r²SCAN+rVV10 shifted to the HSE06 gap predicts that C12H16Br2N4NiO4 in P21/c has a static index of refraction (electronic only) of 1.73, a clamped-ion dielectric permittivity ε(∞) of 2.99, an index of refraction at 589 nm of 1.76, a double refraction at long wavelengths of 0.265, a birefringence value (Δn) at λ = 589 nm of 0.290 and an Abbe number (ν$_{d}$) of 31.